Calculated properties

1. TaVN2 (P-6m2): PET-OMat-S (machine-learned potential) G_Hill 224.1 GPa, Young's modulus (Voigt–Reuss–Hill average) 545.3 GPa, C11 616.6 GPa, C12 160.7 GPa, C13 139.8 GPa, C33 788.0 GPa